1. P63/mmc La(0001) on F-43m BAs(110): r2SCAN+rVV10 (remark: this method failed a lab check: work of separation) separation work 2.34 J m-2
2. BaPt in contact with HfO2: r2SCAN with HSE06 band edges (remark: a learned potential made the glass; doubtful) E_F − E_v at the interface 4.61 eV
3. AgLaOS(001) (P4/nmm)/AgGaS2(101) (I-42d) heterostructure: r2SCAN+rVV10 with HSE06 band edges valence band discontinuity ΔE_v (positive if higher in AgLaOS) 0.333 eV, conduction band discontinuity ΔE_c (positive if higher in AgLaOS) 0.456 eV
4. NbSe2/monolayer antimonene contact: r2SCAN+rVV10 with HSE06 band edges (remark: this method failed a lab check: a barrier's change between two contacts, against spectra) E_c − E_F at the interface 1.45 eV, E_F − E_v at the interface 0.0152 eV
5. Fm-3m K2Te(111) on R-3m Ba3As2O8(0001): r2SCAN+rVV10 with HSE06 band edges valence band discontinuity ΔE_v (positive if higher in K2Te) 2.94 eV, conduction band discontinuity ΔE_c (positive if higher in K2Te) -0.553 eV
6. V(110) on BeO(10−10) (wurtzite structure): r2SCAN+rVV10 with HSE06 band edges E_c − E_F at the interface 4.66 eV
7. SrTiO3(100) (Pm-3m) with a CuAu3(100) (Pm-3m) overlayer: r2SCAN+rVV10 minimum interfacial distance 2.11 Å, interface dipole (ID) 0.941 eV
8. intermetallic YGa3 (Pm-3m, No. 221): DFT-LDA ρ_calc 6.87 g/cm^3, energy relative to competing phases 25 meV atom⁻¹, DOS at E_F 0.44 per eV per atom
9. C2/c MgGeO3(110) on C2/m In2Ge2O7(010): r2SCAN+rVV10 separation work 1.14 J m-2, minimum interfacial distance 2.06 Å, interface dipole (ID) -0.422 eV
10. MgO(100) (Fm-3m) with a V3B4(001) (Immm) overlayer: r2SCAN+rVV10 minimum interfacial distance 2.09 Å, interface dipole (ID) 2.67 eV
11. ZrO2(111) (Fm-3m) with a HfO2(101) (P4_2/nmc) overlayer: r2SCAN+rVV10 separation work 2.88 J m-2, minimum interfacial distance 2.07 Å, interface dipole (ID) 0.126 eV
12. NaF(100) (Fm-3m)/CaTa4O11(10-12) (P6_322) heterostructure: r2SCAN+rVV10 with HSE06 band edges valence band discontinuity ΔE_v (positive if higher in NaF) -2.11 eV, conduction band discontinuity ΔE_c (positive if higher in NaF) 1.78 eV